Simulation summary

DFT-PBE predicts that monoclinic ordered Hf0.5Zr0.5SiO4 [Pm] has an E_f of -2.9 eV per atom.